Calculated properties

r2SCAN gives vacancy-mediated antimony diffusion in Al3Ru2 (space group I4/mmm) (on Al's site, paired with a vacancy of Al) a net Bader charge of the Sb atom in the transition state of -0.29 e, a Sb magnetic moment at the saddle point of 0 Bohr magnetons, a relaxation volume ΔV_rel at the transition state of 1.6 Å3, a d_min(Sb-Ru) at the TS of 2.56 Å and a d_min(Sb-Al) at the TS of 2.66 Å.